DFT results

Calculations on the recoil ejection of N from the surface of pristine AlN(10-10) (kick 25° from the outward normal at a random open azimuth to the N atom, which has 3 N-Al bonds to the surface and is outermost, 0.93 nm² cell at 0 K, one trajectory after a recoil of 10.47 eV) with r2SCAN molecular dynamics yield an upward displacement of the N atom at 5.4 fs of 0.57 angstrom, an upward displacement of the N atom at 10.84 fs of 1.06 angstrom, an upward displacement of the N atom at 18.17 fs of 1.54 angstrom, an upward displacement of the N atom at 27.54 fs of 2.03 angstrom, an upward displacement of the N atom at 38.91 fs of 2.51 angstrom and an upward displacement of the N atom at 54.6 fs of 3.07 angstrom.